Computed values

Calculations on the reaction O-[C2H6ClSi]* + Hf(NMe2)4 → O-Hf(NMe2)3* + [C2H6ClSi]NMe2 (Hf(NMe2)4 = tetrakis(dimethylamido)hafnium) at a full inhibitor layer of dichlorodimethylsilane (bound by SiMe2Cl2 + H* → SiC2H6Cl* + HCl; 2.8 per nm²) on amorphous SiO2 with 4.1 OH per nm² (1.45 nm² cell) with r²SCAN+rVV10 (remark: not checked against measurements; an unconfirmed saddle; one patch of a glass that a learned potential made; the slab has a lower form) yield a ΔETS (vs. separated reactants) of 1.92 eV and an activation barrier from the adsorbed state of 2.59 eV.